DFT results

When a Zn atom (bonded to 4 O; 2.52 Å from the defect) at an O vacancy holding two H (charge +2; as one H on metal and a hydroxyl; the missing O was bonded to 1 Ga and 3 Zn; nearest metals Ga at 1.8 Å, Zn at 1.9 Å, Zn at 2.5 Å, Ga at 3.2 Å and Zn at 3.2 Å) in a-GaZnO (Ga:Zn = 1:5) is calculated with HSE06 on r2SCAN geometries (remark: such values missed their lab check; a learned potential made the glass), the ⁶⁷Zn quadrupolar coupling constant C_Q is 28.3 MHz.
We ran LAK on r2SCAN geometries on a Zn atom (bonded to 3 O; 3.77 Å from the defect) at an O vacancy holding two H (charge +2; as one H on metal and a hydroxyl; the missing O was bonded to 3 In and 1 Zn; nearest metals In at 2.1 Å, In at 2.1 Å, Zn at 2.5 Å, In at 2.6 Å and Zn at 3.2 Å) in a-InGaZnO (In:Ga:Zn = 2:1:3) (remark: such values missed their lab check; a learned potential made the glass) and found that its ⁶⁷Zn quadrupolar coupling constant C_Q is 50.8 MHz.
When a Zn atom (bonded to 3 O; 3.16 Å from the defect) at an O vacancy with one H 3.5 Å away (charge -1; as H on metal; the missing O was bonded to 3 In and 1 Zn; the metals nearest to the vacant site are Zn at 1.5 Å, Zn at 1.7 Å, Zn at 1.8 Å, Zn at 2.4 Å and Zn at 3.2 Å) in am-InGaZnO4 is calculated with HSE06 on r2SCAN geometries (remark: such values missed their lab check; a learned potential made the glass; metals trap two of the electrons, and in HSE06 such forms are almost never as stable as charge +1; includes a lasting rearrangement of the glass), the ⁶⁷Zn quadrupolar coupling constant C_Q is 51.1 MHz.
When a Zn atom (bonded to 5 O; to 4 O without the defect; 3.85 Å from the defect) at interstitial H (charge -1; as a hydroxyl; nearest metals Ga at 2.4 Å, Ga at 2.6 Å, Zn at 2.7 Å, Ga at 2.8 Å and Ga at 2.8 Å) in a-GaZnO (Ga:Zn = 1:1) is calculated with LAK on r2SCAN geometries (remark: such values missed their lab check; a learned potential made the glass; metals trap two of the electrons), the ⁶⁷Zn quadrupolar coupling constant C_Q is 28.8 MHz.
We ran HSE06 on r2SCAN geometries on a Zn atom (bonded to 4 O; 1.98 Å from the defect) at an O vacancy (charge 0; the missing O was bonded to 2 In and 2 Zn; nearest metals In at 1.5 Å, Zn at 2.0 Å, In at 2.5 Å, Zn at 2.5 Å and Zn at 3.3 Å) in a-InZnO (In:Zn = 1:5) (remark: such values missed their lab check; a learned potential made the glass; includes a lasting rearrangement of the glass) and found that its ⁶⁷Zn quadrupolar coupling constant C_Q is 16.9 MHz.
We ran HSE06 on r2SCAN geometries on a Zn atom (bonded to 4 O; 2.87 Å from the defect) at an O vacancy (charge +2; the missing O was bonded to 1 In and 3 Zn; nearest metals Zn at 2.5 Å, In at 2.8 Å, Zn at 2.9 Å, Zn at 3.0 Å and Zn at 3.1 Å) in amorphous In-Zn oxide (In:Zn = 1:2) (remark: such values missed their lab check; a learned potential made the glass) and found that its ⁶⁷Zn quadrupolar coupling constant C_Q is 32.6 MHz.
We ran LAK on r2SCAN geometries on a Zn atom (bonded to 3 O; to 4 O without the defect; 2.48 Å from the defect) at an O vacancy with one H 3.0 Å away (charge -1; as H on metal; the missing O was bonded to 2 Ga and 2 Zn; the metals nearest to the vacant site are Ga at 1.1 Å, Ga at 1.7 Å, Zn at 2.5 Å, Ga at 3.2 Å and Zn at 3.4 Å) in a-GaZnO (Ga:Zn = 2:1) (remark: such values missed their lab check; a learned potential made the glass; metals trap two of the electrons; includes a lasting rearrangement of the glass) and found that its ⁶⁷Zn quadrupolar coupling constant C_Q is 43.6 MHz.
When a Zn atom (bonded to 4 O at 1.95 to 2.00 Å) in amorphous Ga-Zn oxide (Ga:Zn = 5:1) (defect-free, quenched sample 8) is calculated with LAK on r2SCAN geometries (remark: such values missed their lab check; a learned potential made the glass), the ⁶⁷Zn quadrupolar coupling constant C_Q is 13.9 MHz.